- LaY3S6(010) surface (P2_1/m, monoclinic), 7.9 Å film: hybrid DFT (HSE06) electron affinity 3.23 eV
- Cs2Rb2OAt2 (I4/mmm), (100) surface, 11.3 Å film: DFT (r2SCAN) electron affinity 1.55 eV
- PbTe2(001) surface (Pa-3, cubic), 11.4 Å film: DFT (LDA) electron affinity 4.07 eV
- Cd6SSe5(10-10) surface (P31m, trigonal), 12.8 Å film: DFT (r2SCAN) electron affinity 4.32 eV
- CsO4Br(001) surface (I4_1/amd, tetragonal), 14.8 Å film: HSE12s electron affinity 2.66 eV
- Ca4O3F2(110) surface (C2/m, monoclinic), 12.6 Å film: DFT (LDA) electron affinity 1.88 eV
- GaAl4N5(001) surface (Immm, orthorhombic), 21.7 Å film: DFT (LDA) electron affinity 3.57 eV
- barium hexafluorozirconate(110) surface (Cmme, orthorhombic), 9.5 Å film: HSE03 electron affinity 1.43 eV
- K2NaNbSe4, (100) thin film, about 12 Å thick (on the ordered crystal's own axes), with S for the outermost Se: DFT (LDA) electron affinity 4.02 eV
- CrPd2O6, sheet: HSEsol electron affinity 7.63 eV
- Hg4ZnSe2Te3(100) surface (Imm2, orthorhombic), 4.4 Å film: PBEsol+D3 electron affinity 3.70 eV
- MgAl2Se4, two-dimensional structure: DFT (r2SCAN) electron affinity 3.30 eV
- PtGeTe(010) surface (Pca2_1, orthorhombic), 12.6 Å film: hybrid DFT (HSE06) electron affinity 4.98 eV
- CsOsNO3(010) surface (Pnma, orthorhombic), 7.3 Å film: r²SCAN+D3(BJ)-ATM electron affinity 3.88 eV
- RbAgH2Br4(010) surface (I222, orthorhombic), 12.1 Å film: DFT-PBEsol electron affinity 2.85 eV
- Al3PAs2 (C2), (100) surface, 5.9 Å film: hybrid DFT (HSE06) electron affinity 4.91 eV
- BaSrCrO4(100) surface (P2_1/m, monoclinic), 11.1 Å film: HSEsol electron affinity 1.96 eV
- CaBiBS4 (C2/m), sheet, 2 layers: TASK electron affinity 3.22 eV
- Sc4SnC2Se(11-20) surface (P-6m2, hexagonal), 8.5 Å film: mTASK electron affinity 2.67 eV
- InAl2As3(010) surface (Cc, monoclinic), 6.2 Å film: DFT-PBEsol electron affinity 4.80 eV
- Mg2Zn3S2Te3(11-20) surface (R3m, rhombohedral), 6.3 Å film: DFT-PBEsol electron affinity 3.56 eV
- Rb2NiH4, (100) thin film, about 9 Å thick (on the ordered crystal's own axes): DFT-PBEsol electron affinity 2.05 eV
- PbHg4Se5(100) surface (Imm2, orthorhombic), 8.8 Å film: hybrid DFT (HSE06) electron affinity 3.96 eV
- KMnVF6(11-20) surface (P312, trigonal), 10.9 Å film: HISS electron affinity 2.98 eV